Computed values

## CsScTe2 [I4/mcm]
r2SCAN+rVV10 results
shear modulus G: 10 GPa
elastic modulus: 25 GPa

## V4Os [P42/mmc]
DFT-r2SCAN results
shear modulus G: 90 GPa
elastic modulus: 240 GPa

## orthorhombic ZrTa11Ge24 [C222]
DFT-r2SCAN results
shear modulus G: 115 GPa
elastic modulus: 278 GPa

## tetragonal KZnAs [P4/nmm]
DFT-r2SCAN results
shear modulus G: 19 GPa
elastic modulus: 48 GPa